DFT results

r2SCAN+D4 predicts that a neutral Sb-on-As antisite (site 5 of 5) in In6Ga2As5Sb3 in Cm (32-atom cell, from the pure elements) (remark: doubtful: it includes the strain energy of another functional's geometry) has a formation energy E_f of 0.4 eV.
DFT (PBEsol) predicts that neutral Ru on the Si site (Ru_Si) in Ru3GeSi2 in P4/mmm (24-atom supercell, referenced to the pure elements) has a formation energy E_f of 3.0 eV.
PET-OMat-S (machine-learned potential) gives a neutral Sc vacancy (site 3 of 3) in Sc5SbTe5 in P-1 (33-atom cell, from the pure elements) a formation energy E_f of 1.4 eV.
DFT (r2SCAN) predicts that a neutral Sc vacancy (site 2 of 2) in Sc2GaAl2N5 in R3m (40-atom cell, from the pure elements) has a formation energy E_f of 9.1 eV.
AM05 predicts that neutral Rh on the Hf site (Rh_Hf) in Hf3Rh2In3 in P31m (48-atom supercell, referenced to the pure elements) (remark: doubtful: it includes the strain energy of another functional's geometry) has a formation energy E_f of 1.5 eV.
DFT (PBEsol) gives a neutral Sr vacancy in Sr2YAsO6 in R-3 (30-atom cell, from the pure elements) a formation energy E_f of 8.8 eV.
r2SCAN+D3(BJ)+SOC predicts that a neutral As vacancy (V_As) in AgIn3As2Se2 in P-4m2 (32-atom supercell, referenced to the pure elements) has a formation energy E_f of 2.9 eV.
DFT (r2SCAN) predicts that a neutral In vacancy (V_In) (site 2 of 8) in ordered InAs0.375Sb0.625 in R3m (48-atom supercell, referenced to the pure elements) has a formation energy E_f of 2.6 eV.